First-principles data

At the PBE level, Pd2Cu3 (P4/mmm) (remark: doubtful) shows a DOS near E$_{F}$ (about ±0.4 eV) of 0.450 states/eV per atom.